DFT results

In-Ga-Zn oxide (amorphous, 2:1:1 metal atomic ratio), O atom (bonded to 1 In and 2 Ga; 3.94 Å from the defect) at interstitial H (charge -1; as a hydroxyl; nearest metals Ga at 2.4 Å, In at 2.5 Å, Ga at 2.7 Å, Zn at 2.7 Å and In at 2.7 Å) / HSE06 on r2SCAN geometries (remark: such values missed their lab check; a learned potential made the glass; metals trap two of the electrons, and in HSE06 such forms are almost never as stable as charge +1; includes a lasting rearrangement of the glass) / nuclear quadrupole coupling constant C_Q of ¹⁷O: 6.51 MHz
bare m-HfO2(-111) surface, one impact of a neutral 50 eV Xe atom, incident along the normal, on a line that passes 0.80 Å from O 1.2 Å below the top and 1.59 Å from Hf 1.2 Å below the top, slab at 0 K / r2SCAN molecular dynamics (remark: not checked against measurements; one trajectory, not a mean) / exit energy of the reflected Xe: 3.23 eV / reflected Xe energy as a percentage of its incident energy: 6.5 % / θf (scattered Xe, from normal): 12 degrees / lab-frame scattering angle of reflected Xe w.r.t. its incident direction: 168 degrees